First-principles data

Formula  Symmetry  Theory  Calculated band gap [eV]  experiment
ordered Sn₀.₅Si₀.₅O₂  No. 82  hybrid DFT (HSE06)  5.16  -
ordered Hg₀.₂₅Cd₀.₇₅Te  No. 121  r²SCAN+rVV10  0.74  Hg0.25Cd0.75Te (alloy, F-43m): optical gap 1.03 eV (film, electrodeposited, annealed at 300 C, optical absorption)